First-principles data

At the DFT-r2SCAN level, half-Heusler YNiBi in F-43m shows a net magnetic moment μ of 0.00 μB/atom.

According to DFT-r2SCAN, AgCuZnSnSe4 in I-4 has a net magnetic moment μ of 0.00 μB/atom.

At the DFT-r2SCAN level, AgCdVO4 in Cmcm, no. 63 shows a net magnetic moment μ of 0.00 μB/atom.

According to DFT-r2SCAN, hR24-tungsten triboride in R-3m, no. 166 has a net magnetic moment μ of 0.00 μB/atom.

According to DFT-r2SCAN, Y3HfN4 in Cmmm has a net magnetic moment μ of 0.00 μB/atom.

At the DFT-r2SCAN level, hexagonal MnNiGe in P63/mmc, no. 194 shows a net magnetic moment μ of 0.00 μB/atom.

At the DFT-r2SCAN level, Sr6Ni in Pnma, no. 62 shows a net magnetic moment μ of 0.07 μB/atom.

According to r2SCAN+rVV10, BiSbTeSe2 in R3m, no. 160 has a net magnetic moment μ of 0.00 μB/atom.

At the r2SCAN+U+rVV10 level, lead pyrovanadate (Pb2V2O7) in P21/c, no. 14 shows a net magnetic moment μ of 0.00 μB/atom.

At the DFT-r2SCAN level, In3GaO6 in Ia-3, no. 206 shows a net magnetic moment μ of 0.00 μB/atom.

At the DFT-r2SCAN level, wolframite-type magnesium molybdate shows a net magnetic moment μ of 0.00 μB/atom.

According to r2SCAN+rVV10, Cd2Sn2As3P in C2, no. 5 has a net magnetic moment μ of 0.00 μB/atom.

According to r2SCAN+rVV10, Ba3In2WO9 in P-3m1 has a net magnetic moment μ of 0.00 μB/atom.

According to DFT-r2SCAN, Zr4Co2In4Sb in P2/m, no. 10 has a net magnetic moment μ of 0.00 μB/atom.

At the DFT-r2SCAN level, gamma2-Mn5Al8 shows a net magnetic moment μ of 0.28 μB/atom.

According to DFT-HSE06, In2SiS3 in P-1, no. 2 has a net magnetic moment μ of 0.00 μB/atom.

According to DFT-r2SCAN, CaGdO2 in R-3m, no. 166 has a net magnetic moment μ of 0.00 μB/atom.

According to r2SCAN+U, Cr2F5 in C2/c has a net magnetic moment μ of 0.00 μB/atom.

At the DFT-r2SCAN level, Mo2Fe21C6 in Fm-3m, no. 225 shows a net magnetic moment μ of 1.49 μB/atom.

According to DFT-r2SCAN, Ti10OsSb5 in I422 has a net magnetic moment μ of 0.00 μB/atom.

According to r2SCAN+D4, tetracyanoethylene (C6N4) in P21/c, no. 14 has a net magnetic moment μ of 0.00 μB/atom.

According to r2SCAN+rVV10, phosphonium bromide (PH4Br) in P4/nmm, no. 129 has a net magnetic moment μ of 0.00 μB/atom.

At the DFT-r2SCAN level, AgAlTeSe in Cc, no. 9 shows a net magnetic moment μ of 0.00 μB/atom.

At the DFT-r2SCAN level, Fe6Al5Ge in P2/m, no. 10 shows a net magnetic moment μ of 0.00 μB/atom.

According to optB86b-vdW, Bi2Ge3Se6 in R3m, no. 160 has a net magnetic moment μ of 0.00 μB/atom.

At the DFT-r2SCAN level, GaIr2O6 in P321, no. 150 (remark: the magnetic order is undecided) shows a net magnetic moment μ of 0.00 μB/atom.

According to DFT-r2SCAN, TlAuS2 in P4/mbm, no. 127 has a net magnetic moment μ of 0.00 μB/atom.

According to DFT-r2SCAN, Fe3Ir4 in C2/m, no. 12 has a net magnetic moment μ of 0.34 μB/atom.

According to DFT-r2SCAN, Na4CdP2 in R-3m, no. 166 has a net magnetic moment μ of 0.00 μB/atom.

According to DFT-r2SCAN, Fe6AlGe in P4/mmm, no. 123 has a net magnetic moment μ of 1.84 μB/atom.

According to r2SCAN+rVV10, YMgIn in P-62m, no. 189 has a net magnetic moment μ of 0.00 μB/atom.

According to DFT-HSE06, Cu3Nb2O8 in P-1, no. 2 has a net magnetic moment μ of 0.00 μB/atom.